Mg₄IrPdIn₂ (P6̄m2)
functional: r²SCAN
calculated band gap: 0.00 eV

HfFeGa5 (P4/mmm), -3.6% uniaxial strain along [100]
functional: HSE06
calculated band gap: 0.00 eV

CsNbF₆ (R3̄m)
functional: DD-r²SCANH
calculated band gap: 11.24 eV

La₄Pd₂Zn₂BC (I4/mmm)
functional: N12-SX
calculated band gap: 0.00 eV

K2MgH3F (Immm)
functional: DD-PBE0
calculated band gap: 6.36 eV

Ta₂CrTiMn₂ (C2/m), on the lattice of Ta2CrMn2Co
functional: HSE06
calculated band gap: 0.00 eV

PdGe₂ (Pnnm)
functional: HSE06
calculated band gap: 0.00 eV

ZrAlSe (P4/nmm), on the lattice of ZrGaSe
functional: r²SCAN
calculated band gap: 0.00 eV

Hf2N2Te (Immm)
functional: HSE06
calculated band gap: 1.49 eV

LiMgPtBi (F4̄3m)
functional: HSE06
calculated band gap: 0.00 eV

NiAlGe (F4̄3m), +2.4% uniaxial strain along [110]
functional: HSE06
calculated band gap: 0.00 eV

HfZrS₂Se₂ (P2/m)
functional: LDA
calculated band gap: 0.32 eV

Ti₂N (P6₃/mmc)
functional: HSE06
calculated band gap: 0.00 eV

D022 TaNi₃, +2.4% biaxial strain in the (100) plane
functional: HSE06
calculated band gap: 0.00 eV

Ca₂La₄CoNi₃ (Cm)
functional: r²SCAN+SOC
calculated band gap: 0.00 eV

CdZn₄O₅ (R3m), +3% biaxial strain in the (0001) plane, other dimensions held
functional: GGA-PBEsol
calculated band gap: 0.17 eV

Pt₈NiAu (P4/m)
functional: PBEsol+DMFT
calculated band gap: 0.00 eV

GaAlPBi (Pmm2), on the lattice of GaAlPSb
functional: sX-LDA
remark: doubtful: the gap is so narrow that the bands may be crossed or inverted
calculated band gap: 0.09 eV

InGa₃PAs₃ (Amm2)
functional: HSE06
calculated band gap: 0.83 eV

Zr₄RuCu (Cmmm), +1% biaxial strain in the (100) plane, other dimensions held
functional: GGA-PBEsol
calculated band gap: 0.00 eV

Cu₂In₂Se₃S (C2), at 4 GPa
functional: LDA
calculated band gap: 0.00 eV
experiment: CuInS0.5Se1.5 (alloy, I-42d): band gap 1.0 eV (film, spray pyrolysis)

FrRb3Br4 (Cmmm)
functional: HSE06
calculated band gap: 5.19 eV

Rb₃LaBr₆ (R3̄)
functional: DSH
calculated band gap: 7.81 eV

Ga₃AlPAs₃ (Amm2), +0.75% biaxial strain in the (001) plane
functional: HSE06
calculated band gap: 1.65 eV